First-principles data

crystal & space group & functional & calculated band gap [eV] \\
\hline
YPt3O6 & Cmmm & HSE06 hybrid DFT & 0.00 \\
Mn1 Ni3 Se4 & P$\bar{4}$3m, no. 215 & HSE06 hybrid DFT & 0.00 \\